{"compound": "W₂VS₃Se₃", "space_group": "Cm", "method": "vdW-DF-cx", "D(E) averaged from about 0.2 eV below to about 0.2 eV above E_F [states/eV per atom]": 0.401}
{"compound": "TiIrRhCd", "space_group": "F-43m", "method": "PBEsol", "D(E) averaged from about 0.2 eV below to about 0.2 eV above E_F [states/eV per atom]": 0.239, "mean Fermi speed [10⁵ m/s]": 3.809}
{"compound": "CdZn₅", "space_group": "P6̄2m", "method": "vdW-DF-cx", "D(E) averaged from about 0.2 eV below to about 0.2 eV above E_F [states/eV per atom]": 0.314}
{"compound": "Ti₃Nb₂V₂", "space_group": "C2/m", "method": "r2SCAN-L", "D(E) averaged from about 0.2 eV below to about 0.2 eV above E_F [states/eV per atom]": 1.488}
{"compound": "Ce₂MnIr₄As₃", "space_group": "P4̄m2", "method": "r2SCAN", "remark": "not the ground state; doubtful: the cell isn't fully relaxed", "D(E) averaged from about 0.2 eV below to about 0.2 eV above E_F [states/eV per atom]": 0.830, "degree of spin polarisation around E_F [%]": 30.87, "maximum atom-resolved spin moment [μ_B]": 3.723}
{"compound": "Ta₃Co₅", "space_group": "Cmmm", "system": "at 4 GPa", "method": "SG4", "D(E) averaged from about 0.2 eV below to about 0.2 eV above E_F [states/eV per atom]": 0.910}
{"compound": "FeNi₅Al₂", "space_group": "I4/mmm", "method": "PBEsol", "D(E) averaged from about 0.2 eV below to about 0.2 eV above E_F [states/eV per atom]": 0.844, "degree of spin polarisation around E_F [%]": -69.66, "maximum atom-resolved spin moment [μ_B]": 2.442}
{"compound": "Eu₂Co₃RuSi₄", "space_group": "C222", "method": "PBEsol", "D(E) averaged from about 0.2 eV below to about 0.2 eV above E_F [states/eV per atom]": 1.171, "degree of spin polarisation around E_F [%]": 61.99, "maximum atom-resolved spin moment [μ_B]": 6.599}
{"compound": "α-Ti₃Au", "space_group": "Pm3̄m", "method": "PBEsol", "D(E) averaged from about 0.2 eV below to about 0.2 eV above E_F [states/eV per atom]": 1.584, "mean Fermi speed [10⁵ m/s]": 1.878}
{"compound": "TaPd₄", "space_group": "I4/m", "method": "PBEsol", "D(E) averaged from about 0.2 eV below to about 0.2 eV above E_F [states/eV per atom]": 0.828}
{"compound": "Cs₂CrClBr₅", "space_group": "I4mm", "system": "(001)-plane biaxial strain: +1.2%", "method": "r2SCAN", "D(E) averaged from about 0.2 eV below to about 0.2 eV above E_F [states/eV per atom]": 1.166, "degree of spin polarisation around E_F [%]": 57.00, "maximum atom-resolved spin moment [μ_B]": 2.836, "energy difference ΔE with respect to the unstrained lattice [meV per atom]": 0.906, "avg. in-plane stress (+ = tension) [GPa]": 0.171}
{"compound": "InSnS", "space_group": "R3̄m", "method": "r2SCAN+rVV10", "D(E) averaged from about 0.2 eV below to about 0.2 eV above E_F [states/eV per atom]": 0.102}
{"compound": "FeIrCuZn", "space_group": "F-43m", "method": "v2-sregTM", "remark": "doubtful: the average over energy may be far from the value at the Fermi level itself, and can even change the other way", "D(E) averaged from about 0.2 eV below to about 0.2 eV above E_F [states/eV per atom]": 0.688}
{"compound": "NbAu₂Co", "space_group": "P4/mmm", "method": "LDA", "D(E) averaged from about 0.2 eV below to about 0.2 eV above E_F [states/eV per atom]": 1.502, "mean Fermi speed [10⁵ m/s]": 2.018, "degree of spin polarisation around E_F [%]": 20.15, "maximum atom-resolved spin moment [μ_B]": 0.831}
{"compound": "TaRhCu₄", "space_group": "F4̄3m", "method": "optB88-vdW", "D(E) averaged from about 0.2 eV below to about 0.2 eV above E_F [states/eV per atom]": 0.319, "isotropic shear modulus μ (Hill approximation) [GPa]": 84.12, "Hill-averaged Young's modulus [GPa]": 222.2, "single-crystal elastic constant C11 [GPa]": 336.4, "single-crystal elastic constant C12 [GPa]": 141.6, "single-crystal elastic constant C44 [GPa]": 76.26}
{"compound": "DyCuNiGe₂", "space_group": "I4̄m2", "method": "PBEsol", "D(E) averaged from about 0.2 eV below to about 0.2 eV above E_F [states/eV per atom]": 1.863, "degree of spin polarisation around E_F [%]": -76.37, "maximum atom-resolved spin moment [μ_B]": 4.644}